Zn2CuLuO4 (11-20) in No. 166 | r2SCAN | surface energy γ 1.12 J/m²
TaCs3O4 in No. 62 | r2SCAN | formation energy from the elements -2.43 eV atom⁻¹
CuTiVO5 in P-1, no spin | r2SCAN | volume 11.6 Å³/atom
ZrPbBa2O6 in No. 148 | HSE06 | calculated energy gap 3.74 eV
Fe6Mn2GeAs7 in No. 6 | r2SCAN | volume 14.6 Å³/atom
CuPt8 (301) in No. 139 | r2SCAN | work function 5.63 eV
Pt2IrZr (001) in No. 123 | r2SCAN | work function 4.59 eV
K4Na2O6 in No. 61 | HSE06+D3 | calculated energy gap 4.44 eV
ScLiCs2Cl6 in No. 225 | r2SCAN | electronic dielectric permittivity ε_el (r2SCAN meta-GGA) 3.03
Pa2PrO6 (01-11) in No. 164 | r2SCAN | work function 2.92 eV
Pd3La2SrS4 in No. 122 | r2SCAN | mass density 6.40 g/cm^3 | decomposition energy (negative if stable) 273 meV/atom | cohesive energy 4.85 eV atom⁻¹
ReCu2O5 in No. 12 | r2SCAN (remark: the magnetic order is undecided) | largest local moment 0.46 μ_B | saturation magnetisation μ_0M_s 0.11 T | absolute spin polarisation at the Fermi level 100 % | energy gain of the FM state over the most stable alternative spin configuration 1 meV per magnetic atom
UAgRbS3 in No. 63 | r2SCAN+rVV10 | elongation of the equilibrium morphology 1.01 | flatness of the Wulff polyhedron 1.44 | largest {hkl} Wulff area fraction 43 % | average surface energy γ_avg of the Wulff particle 0.50 J/m² | E_f of a 5 nm nanoparticle -1.289 eV atom⁻¹ | Wulff crystal sphericity 0.87
Nd2YTaN4 in C2/c | r2SCAN | volume 14.3 Å³/atom
In8Pd21V3 in No. 225 | r2SCAN | largest local moment 1.85 μ_B | saturation magnetisation μ_0M_s 0.00 T | absolute spin polarisation at the Fermi level 0.00 % | energy gain of the FM state over the most stable alternative spin configuration -70.9 meV per magnetic atom
SnZnRu2 (210) in No. 225 | r2SCAN+rVV10 | surface energy γ 2.21 J/m²
monoclinic MoY2O6 | r2SCAN+U | magnetic moment 0.00 μ_B/atom
CoFe2Nb2Si in No. 63 | r2SCAN | formation energy from the elements -0.36 eV atom⁻¹
Zn6Pd2Rh6Te in No. 115 | r2SCAN | magnetic moment 0.00 μ_B/atom
Ni4Sm3Si4I in No. 119 | r2SCAN | formation energy from the elements -0.90 eV atom⁻¹
TiFeSr2O6 in No. 123 | r2SCAN+U | mass density 5.32 g/cm^3 | decomposition energy (negative if stable) 5 meV/atom | density of states at the Fermi level 0.05 per eV per atom
LiMg2Hf4B12H in R3m | r2SCAN | formation energy from the elements -0.71 eV atom⁻¹
Be5Cu9AgSi5Te20 (100) in No. 82 | r2SCAN+rVV10 (remark: perhaps lowered by a distortion) | surface energy γ 0.59 J/m²
Ge23N32Te in No. 166 | r2SCANh | magnetic moment 0.00 μ_B/atom